Simulation summary

With r2SCAN, we obtain for tin replacing gallium (Sn_Ga) (site 2 of 2) in Sr₅Ga₂Bi [I4/mcm, no. 140] (25% Sn) a lattice parameter a of 8.595 Å, a lattice parameter c of 15.79 Å, an avg. dopant–NN distance of 2.895 Å and a relative change in mean atomic volume of 1.410 %. With PBEsol, we obtain for the (001) surface of Sc6Rh5Ge [Immm] (13.7 Å film) a calculated band gap Eg of 0.00 eV.